Computed values

PBEsol gives zirconium dioxide (space group P3121) (lattice parameters set to TiO2 values) a conduction-band effective mass of 0.63 m₀.
r2SCAN predicts that C6H7BrO3 (space group P1) (remark: doubtful) has a conduction-band effective mass of 2.08 m₀.
HSE06+D3(BJ) gives C6H8S4 (space group P1) (under 4 GPa) a conduction-band effective mass of 2.73 m₀.
HSE06 gives Li5K7Sb4O16 (space group P2) a conduction-band effective mass of 0.46 m₀.
HSE06 gives stannous oxide (space group Pca21) (ε = +3% along [100], all other strain components zero) (remark: doubtful) a conduction-band effective mass of 0.51 m₀.
HSE06 predicts that magnesium orthosilicate (space group P-3m1) (-0.8% (0001) biaxial strain) has a conduction-band effective mass of 0.41 m₀.
LDA (VWN) gives AgKO2 (space group Pmmm) a conduction-band effective mass of 0.72 m₀.
OFR2 gives TaCs4Sb3N8 (space group P-4) (remark: doubtful) a conduction-band effective mass of 0.80 m₀.
rMGGAC predicts that C2F6Hg2O6S2 (space group P-1) (under 6 GPa) (remark: doubtful) has a conduction-band effective mass of 4.02 m₀.
MS2 predicts that HfPd2O6 (space group P-31m) has a conduction-band effective mass of 0.59 m₀.
LDA gives Pb2Cd2S2SeTe (space group Amm2) a conduction-band effective mass of 0.36 m₀.
PBEsol gives ZnBa2S3 (space group Pnma) a conduction-band effective mass of 0.55 m₀.
TASK predicts that Al3Ga2In2P7 (space group R3m) has a conduction-band effective mass of 0.40 m₀.
PBEsol gives AlRbP (space group C2/m) (+1.6% axial strain in the [010] direction) a conduction-band effective mass of 0.43 m₀.
N12 gives TlKI2 (space group R-3m) (under 8 GPa) a conduction-band effective mass of 0.73 m₀.
vdW-DF3-opt1 predicts that Re2Nb2S7Te (space group Pm) has a conduction-band effective mass of 1.31 m₀.